Calculated properties

| Formula | Space group | Functional | Remark | Formation enthalpy [eV atom⁻¹] |
|---|---|---|---|---|
| LaLi₃As₂ | #164 | AM05 | doubtful: it includes the strain energy of another functional's geometry | -1.0 |
| SnMgPAs | #9 | HSE | - | -0.4 |
| Co₂Ru₁₀MoTa₃ | #139 | BEEF-vdW | doubtful: it includes the strain energy of another functional's geometry | -0.1 |
| NbTiSe | #129 | MS-B86bl | doubtful: it includes the strain energy of another functional's geometry | -0.7 |